First-principles data

We ran SevenNet-0 (machine-learned potential) on orthorhombic Mn-Cu compound MnCu₃ (space group Cmmm) (ε_[010] = +1.5%, uniaxial) (remark: not the ground state) and found that its V/N is 12 Å^3/atom. We ran DFT-r2SCAN on hexagonal MnLiBO₃ and found that its largest on-site spin moment is 4.540 μB. When monoclinic zirconium platinum selenide ZrPt₃Se₈ (space group P2/m) (P = 6 GPa) is calculated with PBE+D3(BJ), the V/N is 20 Å^3/atom. We ran SCC-DFTB (tight binding) on open-framework Si (Si24) (space group Cmcm) (-2.4% uniaxial strain along [010]) and found that its m_e* is 0.39 m_0. As measured, unstrained Si (phase not stated) has an electron mass of 0.19 m_e (smallest effective mass). We ran DFT-PBE on monoclinic manganese iron cobalt boride MnFe₂CoB₂ (space group Cm) (-0.8% equibiaxial strain in (001)) and found that its density of states within about 0.2 eV of the Fermi energy is 0.721 states/eV per atom, its spin polarisation in the vicinity of the Fermi level is -8.47 %, its largest on-site spin moment is 1.853 μB, its strain energy is 1.707 meV atom⁻¹ and its direction-averaged in-plane stress σ_ip (positive for tension) is -4.032 GPa. We ran PBE+U on orthorhombic lead zirconium manganese oxide Pb₅ZrMn₄O₁₅ (space group Pmm2) and found that its unit cell dimension a is 3.898 Å, its cell length b is 19.36 Å and its unit-cell parameter c is 4.375 Å. When hexagonal technetium nitride TcN (space group P6₃/mmc) (+2.4% equibiaxial strain in (0001)) is calculated with CHGNet 0.3.0 (machine-learned potential), the strain energy is 9.358 meV atom⁻¹ and the direction-averaged in-plane stress σ_ip (positive for tension) is 5.407 GPa. We ran DFT-PBE on rhombohedral SnGeTe₂ (space group R3̄m) ([11̄00], [0001] shear strain component = +6.75%) and found that its strain energy is 22.32 meV atom⁻¹ and its shear stress τ is 3.522 GPa. When fluorite-type CoSi2 (space group Fm-3m) (-0.5% biaxial strain in the (001) plane) is calculated with DFT-PBEsol, the theoretical energy band gap is 0.0 eV. We ran DFT-PBE on trigonal strontium aluminum silicide SrAl₂Si₂ (space group P3̄m1) and found that its V/N is 23 Å^3/atom. When orthorhombic titanium silicide TiSi (space group Cmmm) (+0.5% equibiaxial strain in (010)) is calculated with DFT-PBEsol, the density of states within about 0.2 eV of the Fermi energy is 0.535 states/eV per atom, the average Fermi velocity is 4.447 10⁵ m/s, the strain energy is 0.296 meV atom⁻¹ and the direction-averaged in-plane stress σ_ip (positive for tension) is 1.103 GPa. We ran DFT-PBE on hexagonal bismuth indium gallium oxide Bi₂InGaO₆ (space group P6̄m2) and found that its formation energy from the elements is -1.4 eV atom⁻¹. When cubic Rh-Co compound RhCo (space group Pm3̄m) is calculated with MS2 (remark: doubtful: it includes the strain energy of another functional's geometry), the energy relative to the P6̄m2 phase is -107.1 meV atom⁻¹. We ran DFT-PBEsol on tetragonal ZrOS (space group P4/nmm) (-3% uniaxial strain along [110], other dimensions held) and found that its theoretical energy band gap is 0.4 eV. When antifluorite Na₂Te ([111] axis strained by +2.4%, remaining dimensions unchanged) is calculated with DFT-PBE, the ε(0) is 8. We ran DFT-r2SCAN on orthorhombic CuNaH₂S₂ (space group Pccm) (remark: doubtful) and found that its m_h* (harmonic average over directions) is 1.617 m_0. We ran DFT-PBEsol on a sheet of VHf2S6 and found that its density of states within about 0.2 eV of the Fermi energy is 0.491 states/eV per atom, its spin polarisation in the vicinity of the Fermi level is 97.92 % and its largest on-site spin moment is 0.982 μB. We ran DFT-PBEsol on rhombohedral PdGeO₂ (space group R3̄m) (+2.4% equibiaxial strain in (0001)) (remark: doubtful) and found that its strain energy is 6.805 meV atom⁻¹. We ran HSEsol on trigonal K₄SbTaO₆ (space group P3) and found that its theoretical lowest direct band-gap energy E_dir is 4.189 eV. When Nb2S3Se (space group P3m1) is calculated with DFT (LDA), the density of states within about 0.2 eV of the Fermi energy is 0.884 states/eV per atom. When cotunnite HfO₂ (space group Pnma) is calculated with DFT-PBE, the lowest zone-center optical phonon frequency (negative if imaginary) is 77.79 cm-1, the orientationally averaged electronic relative permittivity ε_r,∞ is 5.657 and the polarization-averaged long-wavelength refractive index is 2.378. When HfO2 (phase not stated) is measured, the electronic permittivity is 4 (refractive index squared) and the refractive index is 1.95 (infrared). When Zn6SeTe5 (space group Cmmm) is calculated with DFT-r2SCAN, the density of states within about 0.4 eV of the Fermi energy is 0.402 states/eV per atom. When monoclinic NiCs₂P₂O₇ (space group Cc) is calculated with PBE+U, the net magnetic moment μ is 0.2 μB/atom. We ran PET-MAD-S 1.6 (machine-learned potential) on tetragonal SnNaHBr₂ (space group P4/mmm) (remark: without LO-TO splitting) and found that its highest phonon wavenumber at q = 0 (without LO–TO splitting) is 235 cm-1. When hexagonal MoSSe (space group P6̄m2) (+2% equibiaxial strain in (0001)) is calculated with PBE+D3(BJ), the lowest zone-center optical phonon frequency (negative if imaginary) is 30.54 cm-1. When 1T-VS₂ (space group P3̄m1) (at the lattice parameters of TaS₂) is calculated with vdW-DF-C09, the average Fermi velocity is 2.182 10⁵ m/s and the largest on-site spin moment is 0.828 μB. When Ni6GaSn (space group P-6m2) (+2.4% biaxial strain in the (0001) plane) is calculated with DFT-PBE, the strain energy is 11.58 meV atom⁻¹ and the direction-averaged in-plane stress σ_ip (positive for tension) is 6.379 GPa. We ran DFT-PBE on α-quartz SiO2 (space group P3121) and found that its unit cell dimension a is 5.023 Å, its unit-cell parameter c is 5.511 Å, its density ρ is 2.486 g cm⁻³ and its average nearest-neighbor distance ⟨d_NN⟩ is 1.625 Å. Experiment gives it a = 4.91, c = 5.371 Å (α-quartz, natural mineral, XRD Rietveld) and a density of 2.648 g/cm³ (quartz, single crystal, 298 K). When Bi3GaO6 (space group R3) is calculated with DFT-HSE06, the theoretical energy band gap is 3.3 eV. When hexagonal Mo₃WSe₂Te₆ (space group P6̄m2) ([112̄0], [11̄00] shear strain component = +1.12%) is calculated with PBE0@PBE, the theoretical energy band gap is 1.4 eV. We ran DFT-r2SCAN on hexagonal palladium antimonide PdSb (space group P6₃/mmc) (wurtzite starting geometry) and found that its V/N is 25 Å^3/atom. When B2 PtAl (space group Pm-3m) (+1.5% biaxial strain in the (001) plane, other dimensions held) is calculated with PET-OMAD-S (machine-learned potential), the lowest zone-center optical phonon frequency (negative if imaginary) is 204.0 cm-1.